Simulation summary

Q: What does HISS give for a Si dangling bond (backed by three Si, a model of the Pb1 centre) near the interface of SiO2 on Si(001), model 2 (1.1 Å into the Si from interface 2, total charge 0, reaction: Si• + HF → Si-F + H) (remark: one path at one site in one model; the released atom ends up bonded, not free; an end point may not be fully relaxed; the products have a lower arrangement; not checked against measurements)?
A: The energy of the final state with respect to the neutral dangling bond plus free HF is -0.09 eV.

Task: estimate the ωB97M-V//ωB97X-D3(BJ) result for the gas-phase dissociation La(NEtMe)2(OH)⁺ → La(NEtMe)(OH)⁺ + NEtMe (remark: not checked against measurements).
Answer: ΔE of dissociation at 0 K 1.60 eV

Task: estimate the LAK with a full core hole on r²SCAN geometries result for an O atom (neighbours Ga at 1.95 Å (which has 5 O), Zn at 2.11 Å (3 O), In at 2.34 Å (5 O), In at 2.36 Å (6 O), In at 2.46 Å (5 O); 2.1 Å from the defect) at an O vacancy (charge 0; the missing O was bonded to 2 In and 1 Zn; nearest metals Zn at 1.3 Å, In at 2.1 Å, In at 2.2 Å, Ga at 2.9 Å and Ga at 3.0 Å) in amorphous indium gallium zinc oxide with an atomic ratio of In:Ga:Zn = 2:1:3 (convolved with a 1 eV broadening function, energies calibrated on the observed peak of ZnO) (remark: not checked against measurements; a learned potential made the glass).
Answer: O K-edge absorption intensity at the top of peak 1 of 3 (as a cross section) 1.02 Mb, oxygen K-edge photoabsorption cross section at peak 2 of 3 0.70 Mb and peak absorption cross section σ_peak at the oxygen K edge (3rd peak out of 3) 0.47 Mb

Q: What does r²SCAN+rVV10 give for antipolar o-Hf0.5Zr0.5O2 (Pbca) with 12.5% of cation sites occupied by Sc and 6.25% by Mo (relaxed lattice parameters and positions (zero stress), one Hf13Zr13Sc4Mo2O64 SQS, no configurational averaging)?
A: The volume per cation site is 32.97 Å3.

Task: estimate the HSE06//r²SCAN+rVV10 result for bixbyite Y2O3(111) − 4.6 O/nm² + 4.6 S/nm² (exchange on the bare surface) (1.94 nm² surface cell) (remark: a rebuilt layer, which a real surface needn't reach).
Answer: Ev of the slab's upper half relative to E_vac -7.09 eV and conduction band minimum of the slab's upper half relative to vacuum -3.19 eV

Q: What does r2SCAN meta-GGA give for defect complex V_O + 2 F near the heterointerface of an amorphous HfO2 film on amorphous SiO2 (within non-crystalline HfO2, 5.5 Å from interface no. 1) (remark: one site in one model; a lower structure may be missing; not checked against measurements)?
A: The binding energy, positive = bound, referenced to 2 separate F interstitial atoms 4.7 Å into the amorphous HfO2, at EF = EV(a-HfO2) is 2.42 eV and the energy gained by binding 2 separate interstitial F atoms from 4.7 Å into a-HfO2 (positive if bound), EF at the middle of the a-HfO2 band gap is 2.42 eV.

Task: estimate the r²SCAN+rVV10 result for an upper-layer-shifted SnSSe/ZrSe2 bilayer, 1/6 of the long diagonal from AbC CbA, with SnSSe on top ordered S-Sn-Se from the bottom (site labels read bottom to top with capitals for anions, layers strained to one common lattice, AbC AcB stacking at 1/3) (remark: not checked against measurements).
Answer: E − E(AbC AcB) 51.81 meV per unit cell, perpendicular distance between facing atomic planes of neighbouring layers 3.439 Å and electrostatic potential of the top vacuum region relative to the bottom one 359.3 mV

Task: estimate the r2SCAN meta-GGA result for an ordered alloy with Cr on 1 of 8 Ti sites in TiN (Fm-3m) (neutral Ti7CrN8 cell of symmetry Fm-3m, in tension along [100], other stresses relaxed) (remark: the magnetic moment jumps along the path).
Answer: true tensile stress at 1% strain 5.22 GPa, true tensile stress at 2.5% strain 12.0 GPa, true tensile stress at 5% strain 20.7 GPa, true tensile stress at 6.2% strain 23.7 GPa and true tensile stress at 7% strain 25.1 GPa

Q: What does r²SCAN with semicore states give for a Ga atom (bonded to 4 O at 1.79 to 1.94 Å) in amorphous indium gallium zinc oxide with an atomic ratio of In:Ga:Zn = 2:1:2 (pristine, quenched model 7) (remark: such values missed their lab check; a learned potential made the glass)?
A: The quadrupole interaction constant C_Q of the ⁷¹Ga nucleus is 35.3 MHz.

Task: estimate the r²SCAN ΔSCF on HSE06 geometries result for a Si atom (bonded to 4 O at 1.58 to 1.69 Å; 2.3 Å from the defect's centre; 2.4 Å into the amorphous SiO2 from the interface at the N face (000-1) of GaN) at interstitial H (charge +1; 3.4 Å into the amorphous SiO2 from the interface at the N face (000-1) of GaN) in a stack of GaN/SiO2 heterostructure formed on the polar surfaces of GaN (remark: atoms' shifts narrowly missed their lab check; one small model of the interface; the frozen core made Si's shifts 12% too large in test molecules).
Answer: Si 2p XPS peak shift toward higher binding energy from the average position inside the amorphous SiO2 before the defect is introduced 0.70 eV

Q: What does PBE0-D3(BJ)//ωB97X-D3(BJ) give for the gas-phase reaction NbHF4 + H2 → NbH2F3 + HF (remark: the same calculation in ωB97M-V missed its lab check on transition metals' reaction enthalpies)?
A: The enthalpy change from reactants to products at 298 K is 157.1 kJ/mol.

Task: estimate the optB88-vdW//rev-vdW-DF2 result for the reaction Ni(tmeda)Cl2* → NiCl2* + tmeda* on Al/Ni-terminated NiAl(110) precovered with 21.9 Ni per nm² (1.64 nm² cell, tmeda: tetramethylethylenediamine) (remark: the same calculation in rev-vdW-DF2 missed its lab check on clean surfaces' barriers; the program warned about an electronic state; an adsorbed state may be short-lived; the path may rise further; only an estimate, as no saddle converged).
Answer: activation energy from the adsorbed reactant 0.05 eV